First-principles data

DFT (PBEsol) gives TaPd₃ (space group No. 59) a calculated E_gap of 0.00 eV.
hybrid DFT (HSE06) predicts that LiPd₂ (space group No. 227) has a calculated E_gap of 0.00 eV.
DFT (PBEsol) predicts that AgAuIn₄ (space group No. 187) (SL with (m, n) = (3, 3)) has a calculated E_gap of 0.00 eV.
mBEEF predicts that Sc₆In₂CN (space group No. 123) (SL with (m, n) = (2, 2)) has a calculated E_gap of 0.00 eV.
hybrid DFT (HSE06) predicts that PbCu2O3 (space group Pmmn) (remark: doubtful: it relaxed to a cell whose proportions differ from the given one's by over 8%) has a calculated E_gap of 0.00 eV.
DFT (PBEsol) predicts that CaPb₂Se₃ (space group No. 71) has a calculated E_gap of 1.05 eV.
DFT-LDA predicts that Th₂CuAgAs₂O₂ (space group No. 115) has a calculated E_gap of 0.00 eV.
hybrid DFT (HSE06) gives ordered Sn₀.₅Ge₀.₅O₂ (space group No. 119) a calculated E_gap of 3.30 eV.
HISS+SOC predicts that Ti₆AlSn (space group No. 164) (SL with (m, n) = (2, 2)) has a calculated E_gap of 0.00 eV.
GAM predicts that Ti4CoCuAl4 (space group P4mm) (2 + 2 superlattice) has a calculated E_gap of 0.00 eV.
DFT (r2SCAN) predicts that CdPbAsP (space group No. 81) (SL with (m, n) = (2, 2)) has a calculated E_gap of 0.00 eV.
mTASK predicts that Sr₃Pb₃N₂Bi₂ (space group No. 164) (SL with (m, n) = (2, 2)) has a calculated E_gap of 0.23 eV.
DFT (r2SCAN) predicts that SrNiPtGe (space group P2/c) (2 + 2 superlattice) has a calculated E_gap of 0.00 eV.
HSEsol gives Ti₂Al₃Pt₃ (space group No. 166) (SL with (m, n) = (1, 1)) a calculated E_gap of 0.00 eV.
DFT (r2SCAN) predicts that ordered Zr₂Si₀.₅Ge₀.₅ (space group No. 127) (SL with (m, n) = (2, 2)) has a calculated E_gap of 0.00 eV.
CAM-B3LYP predicts that BeMg₂SSe₂ (space group No. 44) has a calculated E_gap of 6.75 eV.